Calculated properties

Sc-Hf-Zn compound Sc₃HfZn₂ (P4/mmm, tetragonal) by r²SCAN -> Bader partial charge averaged over Sc sites 1.34 e, Bader partial charge averaged over Hf sites -1.14 e, Bader partial charge averaged over Zn sites -1.43 e
Zn₂GeSe₄ (I4̄2m, tetragonal) by r²SCAN -> Bader partial charge averaged over Zn sites 0.82 e, Bader partial charge averaged over Ge sites 1.04 e, Bader partial charge averaged over Se sites -0.67 e
LaY3Mo4O14 (P-1) by r²SCAN+U -> Bader partial charge averaged over La sites 2.16 e, Bader partial charge averaged over Y sites 2.27 e, Bader partial charge averaged over Mo sites 2.37 e, Bader partial charge averaged over O sites -1.32 e
gold indium gallium oxide Au₂InGaO₆ (C2/c, monoclinic) by r²SCAN -> Bader partial charge averaged over Au sites 1.22 e, Bader partial charge averaged over In sites 1.98 e, Bader partial charge averaged over Ga sites 2.00 e, Bader partial charge averaged over O sites -1.07 e
Li2GeF6 (P42/mnm) by r²SCAN -> Bader partial charge averaged over Li sites 0.92 e, Bader partial charge averaged over Ge sites 2.81 e, Bader partial charge averaged over F sites -0.78 e
Ti3MnGa2C2 (P3m1) by r²SCAN -> Bader partial charge averaged over Ti sites 1.50 e, Bader partial charge averaged over Mn sites 0.85 e, Bader partial charge averaged over Ga sites -0.79 e, Bader partial charge averaged over C sites -1.87 e
lithium neptunium sulfide Li₇NpS₆ (R3, rhombohedral) by r²SCAN -> Bader partial charge averaged over Li sites 0.89 e, Bader partial charge averaged over Np sites 2.07 e, Bader partial charge averaged over S sites -1.38 e
chromium tin sulfide Cr₅SnS₈ (Cm, monoclinic) by r²SCAN -> Bader partial charge averaged over Cr sites 1.37 e, Bader partial charge averaged over Sn sites 0.91 e, Bader partial charge averaged over S sites -0.97 e
Ca-Cu-Ga compound Ca₂Cu₂Ga₃ (C2/m, monoclinic) by r²SCAN -> Bader partial charge averaged over Ca sites 1.33 e, Bader partial charge averaged over Cu sites -0.65 e, Bader partial charge averaged over Ga sites -0.45 e
K2Cu2OsO6 (R-3m) by r²SCAN+U -> Bader partial charge averaged over K sites 0.86 e, Bader partial charge averaged over Cu sites 0.85 e, Bader partial charge averaged over Os sites 2.85 e, Bader partial charge averaged over O sites -1.05 e
La2MnNi3As4 (P-4m2) by r²SCAN -> Bader partial charge averaged over La sites 1.57 e, Bader partial charge averaged over Mn sites 0.68 e, Bader partial charge averaged over Ni sites -0.16 e, Bader partial charge averaged over As sites -0.83 e
actinium ruthenium silicide AcRu₂Si₂ (I4/mmm, tetragonal) by r²SCAN -> Bader partial charge averaged over Ac sites 1.74 e, Bader partial charge averaged over Ru sites -1.04 e, Bader partial charge averaged over Si sites 0.17 e
RbNiNpSe3 (P21/m) by r²SCAN+rVV10 -> Bader partial charge averaged over Rb sites 0.81 e, Bader partial charge averaged over Ni sites 0.44 e, Bader partial charge averaged over Np sites 1.82 e, Bader partial charge averaged over Se sites -1.02 e
calcium rhodium zirconium oxide Ca₂RhZrO₆ (P2₁/c, monoclinic) by r²SCAN -> Bader partial charge averaged over Ca sites 1.60 e, Bader partial charge averaged over Rh sites 1.66 e, Bader partial charge averaged over Zr sites 2.60 e, Bader partial charge averaged over O sites -1.24 e
Fe-Ru compound Fe₃Ru (P4/mmm, tetragonal) by r²SCAN -> Bader partial charge averaged over Fe sites 0.18 e, Bader partial charge averaged over Ru sites -0.54 e
K2Na2Eu4Ta2O13 (C2/c) by r²SCAN -> Bader partial charge averaged over K sites 0.85 e, Bader partial charge averaged over Na sites 0.87 e, Bader partial charge averaged over Eu sites 2.07 e, Bader partial charge averaged over Ta sites 2.83 e, Bader partial charge averaged over O sites -1.34 e
Li2MgHfS4 (I-4m2) by r²SCAN -> Bader partial charge averaged over Li sites 0.90 e, Bader partial charge averaged over Mg sites 1.71 e, Bader partial charge averaged over Hf sites 2.30 e, Bader partial charge averaged over S sites -1.45 e
cesium actinium protactinium telluride Cs₃Ac₂PaTe₆ (C2/m, monoclinic) by r²SCAN+rVV10 -> Bader partial charge averaged over Cs sites 0.75 e, Bader partial charge averaged over Ac sites 1.89 e, Bader partial charge averaged over Pa sites 1.85 e, Bader partial charge averaged over Te sites -1.32 e
Sc-Ru-Ag compound Sc₈RuAg₂ (C2/m, monoclinic) by r²SCAN -> Bader partial charge averaged over Sc sites 1.26 e, Bader partial charge averaged over Ru sites -4.07 e, Bader partial charge averaged over Ag sites -3.00 e
Mg15ZnO16 (P4/mmm) by r²SCAN -> Bader partial charge averaged over Mg sites 1.74 e, Bader partial charge averaged over Zn sites 1.30 e, Bader partial charge averaged over O sites -1.72 e
Hf2Nb2Rh (I4/mmm) by r²SCAN -> Bader partial charge averaged over Hf sites 1.12 e, Bader partial charge averaged over Nb sites -0.28 e, Bader partial charge averaged over Rh sites -1.68 e
Cu₄Sc₃Ge₂Si₂ (Immm, orthorhombic) by r²SCAN -> Bader partial charge averaged over Sc sites 1.57 e, Bader partial charge averaged over Cu sites -0.34 e, Bader partial charge averaged over Ge sites -1.16 e, Bader partial charge averaged over Si sites -0.52 e
CaMnIrP2 (I-4m2) by r²SCAN -> Bader partial charge averaged over Ca sites 1.39 e, Bader partial charge averaged over Mn sites 0.77 e, Bader partial charge averaged over Ir sites -0.77 e, Bader partial charge averaged over P sites -0.70 e
Hf-Ti-Fe compound Hf₃TiFe₄ (P4/mmm, tetragonal) by r²SCAN -> Bader partial charge averaged over Hf sites 1.30 e, Bader partial charge averaged over Ti sites 1.28 e, Bader partial charge averaged over Fe sites -1.29 e